| Formula | Space group | Case | Theory | Remark | Result | lab value |
|---|---|---|---|---|---|---|
| Pb2SnSeTe2 | P3m1 | - | PET-MAD-S 1.6 (machine-learned potential) | - | shear modulus (Hill average) 20.94 GPa; Young's modulus (Hill average) 53.80 GPa; elastic constant C11 68.18 GPa; elastic constant C12 23.75 GPa; elastic constant C13 33.21 GPa; elastic constant C33 58.03 GPa | - |
| TiNb3Co4Si4 | Pm | - | hybrid DFT (HSE06) | - | volume 14.7 Å³/atom | - |
| WSnS2Se2 | P-6m2 | - | HSE06+D3(BJ) | - | density of states within about 0.4 eV of the Fermi level 0.175 states/eV per atom | - |
| NbZn2Ga | P4/mmm | Al substituting for Ga, 1 in 8 | DFT (r2SCAN) | - | density of states within about 0.4 eV of the Fermi level 0.214 states/eV per atom | - |
| tantalum(IV) selenide | R-3m | 2D sheet, number of layers: 4 | optB88-vdW | - | density of states within about 0.2 eV of the Fermi level 0.617 states/eV per atom | - |
| La2AuIn8 | P4/mmm | Pt substituting for Au, 1 in 4 | OFR2 | doubtful: it includes the strain energy of another functional's geometry | substitution energy -1.05 eV | - |
| MoPtNi2(100) slab | I4/mmm | 3.7-Å-thick slab | hybrid DFT (HSE06) | doubtful: it includes the strain energy of another functional's geometry | surface energy 2.58 J/m2 | - |
| AgSn2 | I4/mmm | Pb_{Sn} defect, 1 of 18 replaced | BEEF-vdW | doubtful: it includes the strain energy of another functional's geometry | substitution energy 0.01 eV | - |
| ScTiCo2(110) slab | P4/mmm | 4.2-Å-thick slab | DFT (r2SCAN) | doubtful | surface energy 1.99 J/m2 | - |
| Cs2TaF2Br4 | C2/m | neutral F vacancy, 36-atom cell, from the pure elements | hybrid DFT (HSE06) | doubtful: it includes the strain energy of another functional's geometry | formation energy 5.66 eV | - |
| Sr2SbSnAs | P-1 | Se_{As} defect, 1 of 6 replaced | MS1 | doubtful: it includes the strain energy of another functional's geometry | substitution energy -1.02 eV | - |
| ordered Sr0.75Ca0.25S(110) slab | P4/mmm | 14.7-Å-thick slab | hybrid DFT (HSE06) | - | electron affinity 1.71 eV | - |
| VMoMnFeAl | R3m | - | SevenNet-0 (machine-learned potential) | - | bulk modulus 167 GPa | - |
| Mg2CdHgSe4 | I-42m | - | DFT (PBEsol) | - | bulk modulus 49 GPa | - |
| YNi3Cu2 | P6/mmm | Co_{Cu} defect, 1 of 12 replaced | DFT (PBEsol) | - | substitution energy 0.32 eV | - |
| wadsleyite (Mg2SiO4) | Imma | Ni substituting for Mg (site 2 of 3), 1 in 16 | hybrid DFT (HSE06) | - | computed widest gap near the Fermi level 5.656 eV; computed gap between filled and empty levels 5.656 eV; net spin moment of the cell 2 μB; largest spin moment on one atom 1.735 μB | undoped Mg2SiO4 (forsterite, Pnma): band gap = 7.8 eV |
| La5In3O | Fmmm | Fe_{In} defect (9-fold site), 1 of 12 replaced | DFT (PBEsol) | - | density of states within about 0.4 eV of the Fermi level 1.016 states/eV per atom | - |
| La2CoAg(010) slab | P21/m | 11.1-Å-thick slab | mBEEF | - | work function 2.67 eV | - |
| GdPd2Si3 | P6/mmm | - | SOGGA | - | net magnetic moment 1.14 μB/atom | - |
| MgNbCo2 | Fm-3m | - | DFT (LDA) | - | density of states within about 0.2 eV of the Fermi level 0.893 states/eV per atom; mean Fermi velocity 2.442 10⁵ m/s; spin polarisation near the Fermi level 26.12 %; largest spin moment on one atom 0.397 μB | - |
| Rh2Ga5(001) slab | C2/c | 3.6-Å-thick slab | hybrid DFT (HSE06) | - | density of states within about 0.2 eV of the Fermi level 0.579 states/eV per atom | - |
| Y2Au2Pb | - | (100) surface slab, ~8 Å thick | hybrid DFT (HSE06) | doubtful: this k-mesh is coarse for a metal | work function 3.45 eV | - |
| Ca2IrPt3Al4 | P-4m2 | neutral Al vacancy (site 1 of 3), 30-atom cell | DFT (r2SCAN) | - | density of states within about 0.4 eV of the Fermi level 0.356 states/eV per atom | - |
| TlGeVCl6 | P312 | - | GAM | - | largest spin moment on one atom 2.143 μB | - |
| HfZr4Zn3 | P4/mmm | vanadium-on-zirconium substitution (next to 4 Hf, 4 Zn and 4 Zr), 1 of 16 replaced | DFT (PBEsol) | - | substitution energy 0.84 eV | - |
| K2CdSbH(010) slab | P21/m | 7.2-Å-thick slab | HSEsol | - | computed smallest direct gap 1.828 eV | - |
| MgGa2SnAs4 | I-42m | Al_{Ga} defect, 1 of 8 replaced | vdW-DF-cx | - | computed widest gap near the Fermi level 0.398 eV; computed gap between filled and empty levels 0.398 eV | - |
| HfNb4N5(100) slab | I4/m | 3.5-Å-thick slab | r2SCAN+SOC | - | surface energy 1.73 J/m2 | - |
| stibnite diantimony trisulfide | - | Br_{S} defect (3-fold site), 1 of 24 replaced | optB88-vdW | doubtful: it includes the strain energy of another functional's geometry | substitution energy 0.08 eV | - |
| Cu2ZnGa2Se4S | Cm | - | hybrid DFT (HSE06) | - | onset of strong absorption (10 per μm) 2.520 eV; reflectance at 589 nm 25.14 %; refractive index at 589 nm 2.981; extinction coefficient at 589 nm 0.282; refractive index at 193 nm 2.603; extinction coefficient at 193 nm 1.704 | - |
| MgV2O4 | I41/amd | Sn_{V} defect, 1 of 8 replaced | r2SCAN+rVV10 | not the ground state | density of states within about 0.4 eV of the Fermi level 0.311 states/eV per atom; spin polarisation near the Fermi level 99.92 %; net spin moment of the cell 15 μB; largest spin moment on one atom 1.842 μB | - |
| C15 TiCr2 | - | Cu_{Cr} defect, 1 of 16 replaced | r2SCAN+rVV10 | - | density of states within about 0.4 eV of the Fermi level 0.754 states/eV per atom | - |